Crystal & System & Functional & Remark & Adsorption energy of the intact molecule, negative when bound [eV] \\
\hline
Mo(110) (clean surface) & bis(tert-butylimido)bis(dimethylamido)molybdenum adsorbed on a full inhibitor layer of ethanol (bound by EtOH → C2H5O* + ½ H2; 5.9 per nm²), less one molecule per cell,, lateral cell area: 1.54 nm² & rev-vdW-DF2//r²SCAN+rVV10 & not checked against measurements; the reference layer relaxed to a lower form & -0.65 \\
bare amorphous Al$_2$O$_3$ surface & methoxo(methyl)bis(methylcyclopentadienyl)hafnium adsorbed, lateral cell area: 1.11 nm² & optB88-vdW//r²SCAN+rVV10 & not checked against measurements; one patch of a glass that a learned potential made; the adsorbed molecule has a nearly broken bond & -2.86 \\
amorphous Si3N4 with 4.3 NH2 and 4.3 NH per nm² & TaCl5 adsorbed, 1.16 nm² cell & r²SCAN+rVV10 & not checked against measurements; includes a surface proton's move; one patch of a glass that a learned potential made; the slab has a lower form & -1.99 \\
pristine TiN(100) & tetrakis(dimethylamido)zirconium adsorbed on a full inhibitor layer of acetic acid (bound by AcOH → C2H3O2* + ½ H2; 5.6 per nm²), lateral cell area: 1.78 nm² & optB88-vdW//r²SCAN+rVV10 & not checked against measurements; its electronic state is in doubt & -0.68 \\